Simulation summary

## PdN<sub>6</sub>H<sub>12</sub>O<sub>4</sub> (C2/m), +2.4% (001) biaxial strain
rev-vdW-DF2 results
volume: 9.0 A^3/atom